amorphous phase of In-Ga-Zn-O with 1:2:1 cation stoichiometry, O atom (bonded to 1 In and 2 Ga; 2.95 Å from the defect) at an O vacancy (charge 0; the missing O was bonded to 1 In, 1 Ga and 1 Zn; nearest metals Ga at 1.6 Å, Zn at 1.8 Å, In at 2.0 Å, Zn at 3.4 Å and Ga at 3.5 Å); LAK on r²SCAN geometries (remark: such values missed their lab check; a learned potential made the glass); quadrupole coupling C_Q of ¹⁷O 4.69 MHz